First-principles data

When SnGaMg₅ (P4/mmm) is calculated with DFT (r2SCAN), the cell volume per atom is 22.0 Å3/atom.